crystal & symmetry & system & theory & remark & result \\
\hline
Ga$_{2}$SeTe$_{2}$ & Imm2 & 8 GPa & r2SCAN meta-GGA & without LO-TO splitting & top zone-centre optical mode 291 cm-1 \\
RbIrS2 & R3m & on the lattice of CsIrS2 & r2SCAN meta-GGA & without LO-TO splitting & top zone-centre optical mode 329 cm-1 \\
Ca$_{5}$As$_{8}$ & C2/m & - & optPBE-vdW & - & mean atomic volume 26.1 Å³ per atom \\
TaCu$_{2}$Ga$_{3}$ & P4/mmm & - & DFT (PBEsol) & - & softest optical mode frequency at q = 0 (negative if unstable) 44.35 cm-1 \\
CdPtSn & F$\bar{4}$3m & - & WC & - & enthalpy of formation -0.34 eV atom⁻¹ \\
InZnGaAl$_{2}$ & I4mm & - & DFT (PBEsol) & without LO-TO splitting & top zone-centre optical mode 281 cm-1 \\
ZnSnSe3 & R-3 & - & r2SCAN meta-GGA & doubtful & mean electronic dielectric constant ε$_{∞}$ 8.355; isotropically averaged refractive index n(λ → ∞) 2.890 \\
CeZrPd$_{2}$Sb$_{2}$ & C2/m & +3% uniaxial strain parallel to [11$\bar{2}$0] & HSE06 hybrid DFT & - & net magnetization 0.01 μB/atom \\